First-principles data

HSE06 on r2SCAN geometries run on low-density a-InGaZnO4 model with ρ = 5.24 g·cm⁻³, O atom (bonded to 1 In and 2 Ga; to 2 In and 2 Ga without the defect; 2.86 Å from the defect) at an O vacancy holding two H (charge 0; as two H on metals; the missing O was bonded to 2 In and 2 Zn; nearest metals Zn at 2.1 Å, In at 2.2 Å, Zn at 2.6 Å, In at 3.2 Å and Ga at 3.4 Å) (remark: such values missed their lab check; a learned potential made the glass; includes a lasting rearrangement of the glass; the sign means little, as η is near 1) finished: quadrupole coupling C_Q of ¹⁷O = 2.96 MHz
DFT-r2SCAN run on amorphous In-Zn-O with In:Zn = 1:3, O atom (bonded to 2 In and 2 Zn; 3.64 Å from the defect) at interstitial H (charge -1; as H on metal; nearest metals Zn at 1.7 Å, Zn at 1.8 Å, Zn at 2.5 Å, Zn at 2.6 Å and Zn at 3.0 Å) (remark: such values missed their lab check; a learned potential made the glass; usually not the lowest form at this charge; includes a lasting rearrangement of the glass; the sign means little, as η is near 1) finished: quadrupole coupling C_Q of ¹⁷O = -2.87 MHz, field-gradient asymmetry η = 0.94
DFT-r2SCAN run on amorphous Ga2O3, O atom (bonded to 3 Ga at 1.82 to 2.00 Å), defect-free, quenched sample 2 (remark: such values missed their lab check; a learned potential made the glass) finished: quadrupole coupling C_Q of ¹⁷O = 5.92 MHz, field-gradient asymmetry η = 0.21
r2SCAN with semicore states run on amorphous In-Ga-Zn-O (In:Ga:Zn = 5:1:3), O atom (bonded to 3 In and 1 Zn at 1.99 to 2.28 Å) (the lower in coupling of 2 such), defect-free, quenched sample 3 (remark: such values missed their lab check; a learned potential made the glass) finished: quadrupole coupling C_Q of ¹⁷O = -2.74 MHz
LAK on r2SCAN geometries run on amorphous In-Ga-Zn oxide (In:Ga:Zn = 3:1:2), O atom (bonded to 2 In and 1 Ga at 1.81 to 2.23 Å), defect-free, quenched sample 6 (remark: such values missed their lab check; a learned potential made the glass) finished: quadrupole coupling C_Q of ¹⁷O = 4.79 MHz
HSE06 on r2SCAN geometries run on amorphous In-Ga-O with In:Ga = 3:1, O atom (bonded to 2 In and 1 Ga; 3.46 Å from the defect) at interstitial H (charge -1; as H on metal; nearest metals In at 1.8 Å, In at 2.0 Å, Ga at 3.3 Å, Ga at 3.4 Å and Ga at 3.5 Å) (remark: such values missed their lab check; a learned potential made the glass; usually not the lowest form at this charge; includes a lasting rearrangement of the glass) finished: quadrupole coupling C_Q of ¹⁷O = 5.46 MHz
DFT-r2SCAN run on amorphous In-Ga-Zn-O (In:Ga:Zn = 4:2:3), O atom (bonded to 3 In and 1 Zn; 2.89 Å from the defect) at an O vacancy holding one H (charge +1; as H on metal; the missing O was bonded to 1 In, 1 Ga and 1 Zn; nearest metals Ga at 1.8 Å, In at 2.1 Å, Zn at 2.4 Å, In at 3.2 Å and Zn at 3.3 Å) (remark: such values missed their lab check; a learned potential made the glass) finished: quadrupole coupling C_Q of ¹⁷O = -1.33 MHz, field-gradient asymmetry η = 0.83
HSE06 on r2SCAN geometries run on amorphous In-Ga-Zn-O (In:Ga:Zn = 4:1:1), O atom (bonded to 2 In and 2 Zn; 3.15 Å from the defect) at an O vacancy (charge +2; the missing O was bonded to 3 In and 1 Zn; nearest metals In at 2.4 Å, In at 2.4 Å, In at 2.5 Å, Zn at 2.5 Å and Zn at 3.2 Å) (remark: such values missed their lab check; a learned potential made the glass; the sign means little, as η is near 1) finished: quadrupole coupling C_Q of ¹⁷O = 3.02 MHz
LAK on r2SCAN geometries run on amorphous In-Ga-Zn-O (In:Ga:Zn = 1:3:2), O atom (neighbours Ga at 1.85 Å (which has 4 O), Zn at 2.05 Å (5 O), In at 2.19 Å (4 O), In at 2.39 Å (6 O); 2.62 Å from the defect) at interstitial H (charge -1; as H on metal; nearest metals In at 1.8 Å, Zn at 2.0 Å, In at 2.8 Å, Ga at 2.9 Å and Zn at 3.2 Å) (remark: such values missed their lab check; a learned potential made the glass; usually not the lowest form at this charge) finished: quadrupole coupling C_Q of ¹⁷O = -2.84 MHz, field-gradient asymmetry η = 0.34
r2SCAN with semicore states run on amorphous In-Ga-Zn-O (In:Ga:Zn = 2:1:1), O atom (bonded to 3 In and 1 Zn at 1.93 to 2.34 Å), defect-free, quenched sample 2 (remark: such values missed their lab check; a learned potential made the glass) finished: quadrupole coupling C_Q of ¹⁷O = -2.04 MHz
HSE06 on r2SCAN geometries run on amorphous In-Zn-O with In:Zn = 1:1, O atom (bonded to 2 In and 2 Zn; 2.74 Å from the defect) at interstitial H (charge +1; as a hydroxyl; nearest metals In at 2.3 Å, Zn at 2.5 Å, In at 2.6 Å, In at 2.6 Å and In at 2.9 Å) (remark: such values missed their lab check; a learned potential made the glass) finished: quadrupole coupling C_Q of ¹⁷O = -1.11 MHz
HSE06 on r2SCAN geometries run on amorphous In-Ga-Zn-O (In:Ga:Zn = 1:2:1), O atom (bonded to 2 Ga and 1 Zn; 2.68 Å from the defect) at an O vacancy (charge 0; the missing O was bonded to 1 In and 2 Ga; nearest metals Ga at 1.4 Å, In at 1.7 Å, Ga at 2.9 Å, Zn at 3.3 Å and Ga at 3.4 Å) (remark: such values missed their lab check; a learned potential made the glass) finished: quadrupole coupling C_Q of ¹⁷O = 4.66 MHz
r2SCAN with semicore states run on amorphous In-Ga-Zn-O (In:Ga:Zn = 1:1:2), O atom (bonded to 1 In, 1 Ga and 2 Zn at 1.92 to 2.12 Å), defect-free, quenched sample 2 (remark: such values missed their lab check; a learned potential made the glass) finished: quadrupole coupling C_Q of ¹⁷O = -2.01 MHz
HSE06 on r2SCAN geometries run on amorphous In-Ga-O with In:Ga = 1:1, O atom (bonded to 3 Ga at 1.86 to 1.97 Å), defect-free, quenched sample 2 (remark: such values missed their lab check; a learned potential made the glass) finished: quadrupole coupling C_Q of ¹⁷O = 5.09 MHz